DFT results

With DFT-PBEsol, we obtain for Au3Bi2In2(110) (C2/m) (thickness t = 4.1 Å) a computed E_gap of 0.00 eV.